DFT results

At the DFT (r2SCAN) level, kalsilite (KAlSiO4) (P63) (remark: signs depend on the cell's orientation) shows a piezoelectric stress constant (e14) of 0.16 C/m2, a piezoelectric stress constant (e15) of -0.06 C/m2, a piezoelectric stress constant (e31) of 0.00 C/m2 and a piezoelectric stress constant (e33) of -0.40 C/m2.
At the r2SCAN with spin–orbit coupling level, electrons in CaMgGe (Pnma) (remark: The undoped crystal's own electrons and holes change the coefficient by 10 μV/K or more up to 10¹⁸ per cm³ at 300 K, up to 10¹⁹ at 600 K and up to 10²⁰ at 900 K, and the second set's often at heavier doping and lower temperature too. Those values hang on the gap, and on giving electrons and holes the same relaxation time. r2SCAN usually makes a gap too narrow. HSE06 gives these bands a gap of 0.27 eV) shows a Seebeck coefficient at 600 K and a carrier concentration of 1e+18 cm⁻³ of -30 μV/K, a Seebeck coefficient at 600 K and a carrier concentration of 1e+19 cm⁻³ of -165 μV/K, a Seebeck coefficient at 600 K and a carrier concentration of 1e+20 cm⁻³ of -242 μV/K and a Seebeck coefficient at 600 K and a carrier concentration of 1e+21 cm⁻³ of -104 μV/K.